HfMoSe2Te2 (P2/m) by rev-vdW-DF2 => mean Mo-site bond distance (CN = 6) 2.651 Å